DFT results

formula, space group, functional, surface energy σ [J m-2]
orthorhombic Cu2HgGeTe2S2(010) surface, "Fmm2, no. 42", r2SCAN meta-GGA, 0.3